DFT results

## Ge₂PtS₃Se₃, ultrathin sheet, +2% in-plane biaxial strain
DFT-PBE results
remark: doubtful
valence band maximum below the vacuum level: 5.72 eV

## SnSSe, ultrathin sheet
hybrid DFT (HSE06) results
valence band maximum below the vacuum level: 6.63 eV

## AsSbSe₂Te, ultrathin sheet
DFT-PBEsol results
remark: doubtful
valence band maximum below the vacuum level: 5.22 eV

## Zr₃Cl₄F₂, ultrathin sheet, uniaxial ΔL/L0 = +1.5% along the in-plane direction orthogonal to a shortest lattice vector
HSE06@PBE results
valence band maximum below the vacuum level: 4.15 eV

## Bi₅SbSeTe₈, ultrathin sheet, -1% in-plane biaxial strain
MS2 results
valence band maximum below the vacuum level: 5.24 eV

## InSbTe₃, ultrathin sheet
DFT-PBE results
remark: doubtful
valence band maximum below the vacuum level: 4.96 eV

## WMoTe₄, ultrathin sheet
RPBE results
valence band maximum below the vacuum level: 4.74 eV

## Sb₂Te₃, ultrathin sheet, uniaxial ε = +1.6% along the shortest lattice translation
HSE06@PBE results
valence band maximum below the vacuum level: 5.23 eV

## HfW₂S₃Se₃, ultrathin sheet, +0.5% in-plane biaxial strain
DFT (r2SCAN) results
remark: doubtful
valence band maximum below the vacuum level: 5.87 eV

## In4AlGaS6, sheet, on the lattice of In4AlGaSe6
HSE06@PBE results
remark: doubtful
valence band maximum below the vacuum level: 6.67 eV

## As2Se3, sheet
PBE+D3(BJ) results
valence band maximum below the vacuum level: 5.09 eV

## InSe, sheet, +1.5% biaxial strain in its plane
HSE06@PBE results
valence band maximum below the vacuum level: 6.31 eV

## Sn₃GeS₈, ultrathin sheet
DFT (r2SCAN) results
valence band maximum below the vacuum level: 6.96 eV

## InSbSeTe₂, ultrathin sheet
rSCAN results
remark: doubtful
valence band maximum below the vacuum level: 5.12 eV

## WMoO₄, ultrathin sheet
DFT (r2SCAN) results
valence band maximum below the vacuum level: 6.79 eV

## CdCl₂, ultrathin sheet
PBE+D3(BJ) results
valence band maximum below the vacuum level: 8.03 eV

## CrAlBr₆, ultrathin sheet
hybrid DFT (HSE06) results
valence band maximum below the vacuum level: 7.65 eV

## RuNiCl6, sheet, +0.5% biaxial strain in its plane
RPBE results
valence band maximum below the vacuum level: 6.20 eV

## GeSnS₂Se₂, ultrathin sheet, uniaxial ε = -1.2% along the shortest lattice translation
DFT (LDA) results
valence band maximum below the vacuum level: 6.05 eV

## Sn₂GeMgO₄, ultrathin sheet
DFT-PBEsol results
remark: doubtful
valence band maximum below the vacuum level: 4.64 eV

## GeSb2Se4, sheet, +0.75% biaxial strain in its plane
rev-vdW-DF2 results
remark: doubtful
valence band maximum below the vacuum level: 5.13 eV

## Hf₃Se₅Te, ultrathin sheet
HSE06@PBE results
valence band maximum below the vacuum level: 5.71 eV

## WMoO₆, ultrathin sheet, uniaxial ε = -1.2% along the shortest lattice translation
DFT (r2SCAN) results
remark: doubtful
valence band maximum below the vacuum level: 8.56 eV

## MoSSe, ultrathin sheet
DFT-PBE results
remark: doubtful
valence band maximum below the vacuum level: 5.39 eV

## Bi2Te3, sheet, +1% uniaxial strain along a shortest lattice vector
RPBE+D3 results
valence band maximum below the vacuum level: 5.30 eV

## GeSb₂S₄, ultrathin sheet, -0.5% in-plane biaxial strain
DFT (LDA) results
remark: doubtful
valence band maximum below the vacuum level: 6.18 eV

## SnGeF₈, ultrathin sheet, in the TiSnF₈ lattice
DFT-PBE results
valence band maximum below the vacuum level: 10.64 eV

## PtSe2, sheet
HSE06@PBE results
valence band maximum below the vacuum level: 6.06 eV

## GeBi₂Te₄, ultrathin sheet, uniaxial ε = -1% along the shortest lattice translation
DFT-PBE results
remark: doubtful
valence band maximum below the vacuum level: 4.61 eV

## MoTe₂, ultrathin sheet
DFT-PBE results
valence band maximum below the vacuum level: 4.89 eV

## HfZrS₂Se₂, ultrathin sheet, -1% in-plane biaxial strain
DFT-PBE results
valence band maximum below the vacuum level: 5.94 eV

## WCrO₆, ultrathin sheet
DFT-PBEsol results
remark: doubtful
valence band maximum below the vacuum level: 7.82 eV